DFT results

formula  symmetry  case  theory  remark  maximum zone-center phonon frequency (no LO-TO splitting) [cm^-1]  measured
Sb2O5  Fdd2  -  r²SCAN  without LO-TO splitting  901  -
CaY2SnO6  R3, rhombohedral  +1.5% isotropic strain within the (10-10) plane  MACE-MPA-0 (machine-learned potential)  without LO-TO splitting  553  -
ScAgGaSn  Pmmm, orthorhombic  -  PET-OMat-S (machine-learned potential)  without LO-TO splitting  223  -
ZrGa2In  P4/mmm, tetragonal  -  GGA-PBEsol  without LO-TO splitting  207  -
Cu2InAlS4  I-42m, tetragonal  -  HISS  without LO-TO splitting  465  -
Ga2Al2B3As7  I-4m2, tetragonal  -  PET-OMAD-S (machine-learned potential)  without LO-TO splitting  588  -
ScAlN2  I41/amd, tetragonal  -  r²SCAN  without LO-TO splitting  654  -
HfNbSnC  P-3m1  -  SevenNet-l3i5 (machine-learned potential)  without LO-TO splitting  512  -
ScAgS2  R-3m, rhombohedral  -  PET-OMAD-S (machine-learned potential)  without LO-TO splitting  393  -
Cd2Mg4SOTe4  C2, monoclinic  -  GGA-PBEsol  without LO-TO splitting  499  -
CsLiSnBr4Cl2  C2  -3% biaxial strain in the (001) plane, other dimensions held  r²SCAN  without LO-TO splitting  310  -
Zr2TiN  P63/mmc  -  PET-OMAD-S (machine-learned potential)  without LO-TO splitting  500  -
PbMgSSe  P-4m2, tetragonal  using the CdMgSSe cell parameters  r²SCAN  without LO-TO splitting  441  -
GaAlS2Se  Cm  -0.5% biaxial strain in the (100) plane  LDA  without LO-TO splitting  497  -
Heusler VCo2Al  -  -  r²SCAN  without LO-TO splitting  364  -
rocksalt ZrC  -  +3% isotropic strain within the (110) plane  r²SCAN  without LO-TO splitting  401  unstrained ZrC (Fm-3m): zone-centre TO phonon = 13 THz, or 434 cm⁻¹ (zone-centre optical mode, TO and LO not distinguished)
LaAlSeS  Pm, monoclinic  -1.6% isotropic strain within the (001) plane  HISS  without LO-TO splitting  345  -
Mg2PbGeBi4  I-4  -  r²SCAN  without LO-TO splitting  244  -
Ti2ZnN  P63/mmc, hexagonal  -  HSE06  without LO-TO splitting  627  -
TiAs  P-6m2  -  MACE-MPA-0 (machine-learned potential)  without LO-TO splitting  205  -
Rb2Na2HfS4  C222, orthorhombic  -  HISS+SOC  without LO-TO splitting  388  -
CsBe4P3  P4/mmm, tetragonal  uniaxially strained by -1% along [100]  r²SCAN  without LO-TO splitting  621  -
PtIr2CuAl4  P4mm, tetragonal  -  GGA-PBEsol  without LO-TO splitting  409  -
NbIrPb  F-43m, cubic  -  PET-OMat-S (machine-learned potential)  without LO-TO splitting  179  -